First-principles data

P_S in free-standing monolayer 1T-SnS2 was studied in dielectric-dependent range-separated hybrid r2SCAN (remark: such values missed their lab check), where its charge-state transition level (+/-) referenced to the VBM equals 1.79 eV, its charge-state transition level (+/-) under the CBM equals 1.79 eV and its charge-state transition energy E(+1/-1) on the absolute vacuum scale equals -6.23 eV.
Within harmonic transition-state theory on rev-vdW-DF2, splitting of SiF2CH3* into CH3* + SiF2* on the mixed nickel/silicon-terminated NiSi(111) surface (remark: this method missed its lab check on barriers; a stray imaginary mode, so a lower structure may lie near) is found to have a log10(kf/s⁻¹) at 200 °C of 3.5, a log10(kf/s⁻¹) at 300 °C of 5.1, a log10(kf/s⁻¹) at 400 °C of 6.2 and a log₁₀(k_−1/s⁻¹), reverse step, per site with θ = 1 for each reacting adsorbate, T = 300 °C of 1.8.
an isolated Ne⁰–Au⁰ atom pair (lowest electronic state found, relative to the separate atoms) was studied in scalar-relativistic CCSD(T) (remark: not checked against measurements), where its interaction potential at an internuclear distance of 2.2 Å equals 0.673 eV, its interaction potential at an internuclear distance of 2.4 Å equals 0.335 eV, its interaction potential at an internuclear distance of 2.6 Å equals 0.161 eV and its interaction potential at an internuclear distance of 2.8 Å equals 0.072 eV.
The reaction GeH4 → GeH3* + H* (dissociative adsorption) on bare W(110) (1.13 nm² cell) was studied in r2SCAN+rVV10 (remark: this method missed its lab check on barriers; no saddle was found), where its activation barrier from the start of the path equals 0.00 eV.
Cu on Ti's site in tetragonal SrTiO3 (I4/mcm) (charge -1, spin 1, about C1 symmetry, nucleus: Cu with 6 O at 1.97 to 2.00 Å, part of the defect and with the most spin) was studied in r2SCAN on HSE06 geometries (remark: some of the distortion may be the host's own), where its net unpaired spin inside the atomic Voronoi polyhedron equals 1.017 electrons.
Within HSE06, a sodium interstitial defect in alpha-quartz SiO2 (in the lowest form on its migration path) (remark: not checked against measurements) is found to have a relaxation volume ΔV_rel of the +1 charge state, Fermi energy at the valence band edge of 13.3 Å3 and an Ω_rel for q = +1 with EF at the conduction-band minimum of 30.1 Å3.
Within DD-r2SCAN, lithium on the gallium site in monoclinic Ga2O3 (on the Ga site with 4 O neighbours at a mean 1.84 Å, net spin 2 μB at charge 0 and 1 μB at charge -1) (remark: such values missed their lab check) is found to have a relaxation energy in charge state 0, from the equilibrium geometry of charge state -1 of 1.29 eV, a Huang–Rhys factor on the q = 0 potential energy surface, starting from the q = -1 structure of 30, a ħΩ (charge 0, 0/-1 configuration coordinate) of 37 meV, a relaxation energy in charge state -1, from the equilibrium geometry of charge state 0 of 1.42 eV, a Huang–Rhys factor on the q = -1 potential energy surface, starting from the q = 0 structure of 30 and a ħΩ (charge -1, 0/-1 configuration coordinate) of 43 meV.
Within transition-state theory with Eckart tunneling on PBE0-D3(BJ)//ωB97X-D3(BJ), the protonolysis reaction Ga(C2H5)3(g) + HCl(g) → Ga(C2H5)2Cl(g) + C2H6(g) (remark: the same calculation in ωB97M-V missed its lab check on rates) is found to have a log10 of the high-pressure-limit rate constant (cm³ molecule⁻¹ s⁻¹) at 100 °C of -13.5, a log10 of the high-pressure-limit rate constant (cm³ molecule⁻¹ s⁻¹) at 200 °C of -13.4, a log10 of the high-pressure-limit rate constant (cm³ molecule⁻¹ s⁻¹) at 300 °C of -13.3 and a log10 of the high-pressure-limit rate constant (cm³ molecule⁻¹ s⁻¹) at 400 °C of -13.2.